Computed values

## the reaction Ni(cyclo[C(CHCH3)CHCHCHCH])(EtCp)* → Ni(EtCp)* + cyclo[C(CHCH3)CHCHCHCH]* on Ni-terminated δ-Ni2Si(100) (axes b < a < c)
harmonic transition-state theory on optB88-vdW//rev-vdW-DF2 results
remark: the same calculation in rev-vdW-DF2 missed its lab check on barriers; an adsorbate's ring lies on the surface, and has nearly left its metal; the saddle has no imaginary mode on a rigid slab; the barrier may be too low, as DFT didn't follow the whole path
log10 of the forward rate constant in s⁻¹ (200 °C): 7.0
log10 of the forward rate constant in s⁻¹ (300 °C): 8.0
log10 of the forward rate constant in s⁻¹ (400 °C): 8.7

## niobium diboride (NbB₂) [No. 191], boron-site platinum (Pt_B)
PBEsol on r2SCAN geometries results
remark: not checked against measurements
solution energy (against bulk Pt and bulk B): 2.32 eV

## amorphous InGaZnO₄ with 6.9 OH/nm², band of the wag of SiH2 bonded to two O (one mode per cell) at the reacting site after the step O-SiH2(NEt2)* + H2O → O-SiH2(OH)* + HNEt2 (earlier: SiH2(NEt2)2 binds at O-H and loses NEt2 as HNEt2), cell area 1.2 nm²
rev-vdW-DF2 results
remark: such values missed their lab check in r2SCAN+rVV10; one small patch, and a learned potential made the glass; the product may have lower forms
harmonic wavenumber: 905 cm-1

## MoO₂Cl₂* dissociation to MoOCl₂* + O* on Al/Mo(110) with 14.3 Al atoms/nm², surface cell area 1.12 nm²
rev-vdW-DF2 results
Mo-O distance in the transition state (breaking bond): 2.86 Å
magnitude of the transition state's imaginary frequency (rigid slab): 76 cm-1
net Bader charge on the adsorbate in the transition state: -4.33 e
zero-point correction to the forward barrier: -0.02 eV

## reaction HfCp(NH)Cl* → HfCpCl* + NH* on Hf/N-terminated HfN(100)
RPBE//rev-vdW-DF2 results
remark: this method puts whole depositions too far uphill
reaction energy (each species adsorbed separately): 1.38 eV

## WOF(a) → WF(a) + O(a) on Si-terminated t-WSi₂(112) predosed to a coverage of 9.6 F atoms/nm², surface cell area 1.24 nm²
harmonic transition-state theory on rev-vdW-DF2 results
remark: this method missed its lab check on clean surfaces' barriers; the surface itself rearranges; the barrier may be too high, as the path starts above the reactants' lowest state; may include a further rebuilding of the surface
log10 of the backward rate constant in s⁻¹ (300 °C, per site at unit coverages): 0.1

## interstitial La in amorphous Ru₃₇Ta₃₇N₂₆, starting positions at the largest voids, after relaxation, mean over sites
PBEsol on r2SCAN geometries results
remark: not checked against measurements; a learned potential made the glass
solution energy (against bulk La): 0.08 eV

## MgZnO2 [Pmc21], interstitial Pt, an ordered alloy, in the growth that favours it most, with chemical potentials relative to the elements of 0 eV for Pt
r2SCAN with HSE06 band edges results
remark: a lower state may be missing; not checked against measurements
formation energy with Fermi level at valence band top (charge +2): 1.09 eV
formation energy with Fermi level at valence band top (charge +1): 2.46 eV
formation energy with Fermi level at valence band top (charge 0): 4.43 eV
formation energy with Fermi level in mid gap: 4.40 eV

## OsAl intermetallic [No. 221], unsupported 1.82-nm-thick nanosheet with (111) faces, made, 21 atomic planes, top and bottom surfaces terminated by aluminum
RPBE on rescaled r2SCAN geometries results
remark: not checked against measurements
excess energy over the bulk crystal (0 K, surplus atoms referred to Al metal): 0.178 eV/atom
excess energy per nominal surface area (0 K, surplus atoms referred to Al metal): 1.88 J/m²

## YAG (YAG), yttrium-site phosphorus (P_Y)
DD-RSH-CAM results
remark: the host's gap may be too wide
transition level above valence band (0/-2): 6.32 eV
transition level below conduction band (0/-2): 1.76 eV

## bare hexagonal La2O3(0001), band of the antisymmetric C-H stretch of CH3 bonded to N (the lower in wavenumber of 2 such; one mode per cell) at the reacting site after the step SiMe3(NMe2) → SiMe3* + NMe2*, 1.2 nm² cell
PBEsol results
remark: not checked against measurements; the product may have lower forms; rough, from few k-points
infrared intensity (per cell, summed over both in-plane directions): 73 km/mol

## corundum (aluminum oxide), aluminum-site lithium (Li_Al), charge -1, spin 1/2, about C1 symmetry, nucleus: O with 3 Al at 1.80 to 1.86 Å and 1 Li at 2.23 Å, 2.69 Å from the atom with the most spin
HSE06 results
isotropic ¹⁷O hyperfine coupling a: -3.99 MHz
axial ¹⁷O hyperfine coupling b (A∥ = a + 2b): -4.76 MHz
quadrupole coupling eQVzz/h of ¹⁷O: 3.68 MHz
field-gradient asymmetry η: 0.16
net spin on the atom (in its Voronoi cell): 0.025 electrons
net s spin on the atom (in its PAW sphere): 0.001 electrons

## 4H-SiC [P63mc], B on C's site next to a vacancy of Si, on the hexagonal site of Si and the quasi-cubic site of C, net spin 1 μB at charge +2 and 0 μB at charge +1, in a metastable form at charge +1
HISS results
remark: it has rearranged away from the named sites; a lower state was found; one charge is never the lowest (negative U); the same atoms are lower as another defect
mass-weighted displacement ΔQ between the charge states (+2/+1): 0.93 amu^½ Å
largest displacement of an atom between the charge states (+2/+1): 0.10 Å

## α-cristobalite SiO₂(101) with a single-silanol density of 4.9 nm⁻², band of the bend of OH bonded to Si (mixed with the Si-O stretch of OH bonded to Si; 2 modes per cell) at the reacting site before the step O-SiMe3* + MgCp2 → O-Mg(C5H5)* + Si(C5H5)Me3 (earlier: SiMe3(NMe2) binds at O-H and loses NMe2 as HNMe2), cell area 1.6 nm²
r2SCAN+rVV10 results
share of the named motion in the band: 43 %

## NH₃-assisted hydrolysis of the Ge–Ge bond in the germanium cluster model Ge(OH)₃-GeH₃ in aqueous solution, 3 additional explicit water molecules, 1 M etchant, associative mechanism
LC-ωPBE-D3(BJ)/SMD//B3LYP-D4 results
remark: this method missed its lab check; ωB97M-V's barriers for Ge and SiGe are far above those from measured etch rates
Gibbs energy barrier at 25 °C (largest rise from the reactants or any minimum reached first): 116.7 kJ/mol
log10 of the Eyring rate per bond in s⁻¹ (25 °C, 1 mol/L of etchant): -7.7

## transition state in the aqueous cleavage of the Si-O bond of Si(CH3)3-OH (a cluster model of a low-k organosilicate) by water, 3 further explicit waters, in pure water, direct path with no adduct; at this point: Si-O forms, Si-O breaks and 4 H transfers
B3LYP-D4/C-PCM results
Si-O distance (bond to the leaving group): 1.963 Å
magnitude of the imaginary frequency: 112 cm-1
Si-O distance (forming bond): 2.115 Å
angle between the forming bond and the bond to the leaving group: 171 degrees

## the reaction H2* → 2 H* on Ru(0001) precovered with 1.3 cymene per nm², 1.59 nm² cell, cymene: p-cymene
optB88-vdW//rev-vdW-DF2 results
remark: the same calculation in rev-vdW-DF2 missed its lab check on clean surfaces' barriers; any barrier to entering the layer is left out; the top lies below the separated reactants or products
energy of the transition state relative to the gas-phase reactant: -0.37 eV

## amorphous In-Ga oxide (In:Ga = 1:5), O atom (bonded to 3 Ga; 3.70 Å from the defect) at interstitial H (charge -1; as a hydroxyl; nearest metals Ga at 2.3 Å, Ga at 2.5 Å, Ga at 2.6 Å, Ga at 2.7 Å and Ga at 2.7 Å)
r²SCAN results
remark: not checked against measurements; a learned potential made the glass; metals trap two of the electrons, and in HSE06 such forms are almost never as stable as charge +1; includes a lasting rearrangement of the glass; without the cell's charged background, about 0.2 eV higher per unit of positive charge; with the core hole its sign may differ
initial-state O 1s binding-energy shift (relative to its element's mean in the defect-free film): 0.41 eV
initial-state O 1s binding-energy shift (relative to the same atom without the defect): -0.22 eV

## aluminum nitride (AlN) [No. 186], interstitial Be at the threading mixed (a+c) dislocation, b = 1/3⟨11-23⟩, line direction [0001], slip plane (11̄00), lowest-energy core found, one defect every 10.0 Å along the line
HSE06 on r2SCAN geometries results
remark: the same calculation in r2SCAN missed its lab check in Si; the core shifts or is rebuilt, so it depends on the defects' spacing; may not be converged with the cell's size
binding energy to the dislocation (positive if they attract, Fermi level 1.35 eV above the valence band): 3.47 eV
binding energy to the dislocation (positive if they attract, Fermi level 4.15 eV above the valence band): 6.71 eV

## BN [F-43m], vanadium (V, which isn't a vacancy) on B's site, charge 0, spin 1, about Td symmetry, nucleus: N with 4 B at 1.54 to 1.57 Å, 3.98 Å from the atom with the most spin, mean of 12 alike
PBEsol on HSE06 geometries results
isotropic ¹⁴N hyperfine coupling a: 0.53 MHz
axial ¹⁴N hyperfine coupling b (A∥ = a + 2b): 0.10 MHz
quadrupole coupling eQVzz/h of ¹⁴N: -0.34 MHz
net spin on the atom (in its Voronoi cell): 0.001 electrons

## arsenic selenide (As₂Se₃) [No. 12], arsenic-site beryllium (Be_As), 4i lattice site bonded to 6 Se, mean bond length 2.68 Å, formation energies referenced to the elements in their standard phases
rev-vdW-DF2 with HSE06 band edges results
remark: not checked against measurements
formation energy with Fermi level in mid gap: -0.65 eV
most stable charge with Fermi level in mid gap: -1 e

## aqueous Cd–Te oxidation reaction between Br₂ and the Cd(OH)(H₂O)₂–TeH molecular cluster model of CdTe, 3 additional explicit water molecules, 1 M etchant, stepwise oxidation
ωB97M-V/SMD//B3LYP-D4 results
remark: this method missed its lab check; a structure keeps a stray imaginary mode; includes the metal's uptake of water; the metal may hold too few waters
electronic energy of the reactant complex relative to the separated reactants: -71.3 kJ/mol
electronic energy of the first intermediate relative to the separated reactants (with the bond whole and no new group other than water on the metal): -168.8 kJ/mol
electronic energy of the second intermediate relative to the separated reactants (with the bond whole and no new group other than water on the metal after the oxidant has split): -203.4 kJ/mol
electronic energy of the third intermediate relative to the separated reactants (with the bond whole and no new group other than water on the metal after the oxidant has split): -239.6 kJ/mol
electronic energy of the product complex relative to the separated reactants: -287.3 kJ/mol

## post-reactive complex for MoF₅ + TiCl₄ → MoClF₄ + TiCl₃F (ligand exchange, gas phase), in the doublet electronic state
ωB97X-D3(BJ) results
Ti-F distance (bond that the reaction forms): 2.04 Å
Ti-F Mayer bond order (bond that the reaction forms): 0.35

## Co(acac)3 adsorbed on Si-terminated CoSi2(111) precovered with 2.0 N(CH3)2 per nm², 1.49 nm² cell, acac: acetylacetonate
rev-vdW-DF2 results
net Bader charge on the adsorbate: -0.06 e
work function change on adsorption: -0.13 eV
highest harmonic wavenumber of the adsorbate: 3111 cm-1